| formula | system | functional | remark | result |
|---|---|---|---|---|
| reaction Ni(tmeda)Cl2* → NiCl2* + tmeda* on Al-terminated Ni2Al3(10-11) | tmeda: tetramethylethylenediamine | harmonic transition-state theory on RPBE//rev-vdW-DF2 | may be bound too weakly, as this method favours another spin; it probably has a faster way to split; no saddle, and the path may rise further | 200 °C forward rate constant, log10(k/s⁻¹) 10.5; 300 °C forward rate constant, log10(k/s⁻¹) 10.9; 400 °C forward rate constant, log10(k/s⁻¹) 11.2; base-10 logarithm of the per-site reverse rate constant in s⁻¹ at 300 °C and unit coverages 7.5; log10 of the reactive sticking probability at 300 °C 0.0 |
| step HCOOH* → HCOO* + H* on hfac-precovered Rh(211) (1.7 hfac/nm²) | 1.78 nm² cell, hfac: hexafluoroacetylacetonate | harmonic transition-state theory on rev-vdW-DF2 | this method missed its lab check on clean surfaces' barriers; the layer has a lower arrangement that the search missed; the search may have missed a lower arrangement of the layer | 200 °C forward rate constant, log10(k/s⁻¹) 9.3; 300 °C forward rate constant, log10(k/s⁻¹) 10.0; 400 °C forward rate constant, log10(k/s⁻¹) 10.5; base-10 logarithm of the per-site reverse rate constant in s⁻¹ at 300 °C and unit coverages 2.8 |
| surface reaction Mo(CO)₆* → Mo(CO)₅* + CO* over Si-terminated tetragonal MoSi₂(112) pre-covered by 4.8 adsorbed CH₃ per square nanometre | simulation cell of 1.65 nm² in the surface plane | harmonic transition-state theory on r²SCAN+rVV10//rev-vdW-DF2 | the same calculation in rev-vdW-DF2 missed its lab check on clean surfaces' barriers; the surface itself rearranges; the layer rearranges into a higher form than its reference, and a lower one may exist; may be too fast, as any rise to the separated fragments isn't counted | 200 °C forward rate constant, log10(k/s⁻¹) -20.8; 300 °C forward rate constant, log10(k/s⁻¹) -15.3; 400 °C forward rate constant, log10(k/s⁻¹) -11.4; log10 of the reactive sticking probability at 300 °C, assuming no blocking by the layer -28.8 |
| reaction Ru(C6H6)(chd)* → Ru(cyclo[CCHCHCHCHCH])(chd)* + H* on Al-terminated RuAl(100) precovered with 6.2 CH3 per nm² | 1.61 nm² cell, chd: 1,3-cyclohexadiene | harmonic transition-state theory on rev-vdW-DF2 | this method missed its lab check on clean surfaces' barriers; the barrier may be too high, as the path starts above the reactants' lowest state; may be too fast, as any rise to the separated fragments isn't counted | 200 °C forward rate constant, log10(k/s⁻¹) -9.4; 300 °C forward rate constant, log10(k/s⁻¹) -5.6; 400 °C forward rate constant, log10(k/s⁻¹) -2.9; log10 of the reactive sticking probability at 300 °C, assuming no blocking by the layer -16.9 |